Calculated properties

formula, case, method, remark, result
clean (101) face of TiO2 in the anatase structure, "N atom (bonded to 2 H and N, and to Ti of the surface) of intact adsorbed N2H4, coverage 0.86 per nm²", r²SCAN ΔSCF on r²SCAN+rVV10 geometries, not checked against measurements, N 1s binding energy shift relative to N bonded to 2 H and N in gas-phase N2H4 0.22 eV; initial-state N 1s binding energy shift with respect to N bound to 2 H and another N in gaseous N2H4 2.30 eV; N 1s BE shift due to final-state effects (ref. N bound to 2 H and N in N2H4 vapour) -2.08 eV
a free-standing (100) film of 8 cation layers cut from tetragonal (P42/nmc) HfO2, "indexed on a 3.6 × 3.6 × 5.2 Å cell, 2×1 cell, bare", r²SCAN+rVV10, not checked against measurements; it may have no barrier to the lower form; only metastable, "σ_surf along the 10.31 Å cell vector (tension-positive convention) 0.49 N/m; tension-positive surface stress at right angles to the cell's 10.31 Å side 8.30 N/m; absolute off-diagonal component of the surface stress tensor, with one axis along the 10.31 Å cell edge 0.23 N/m"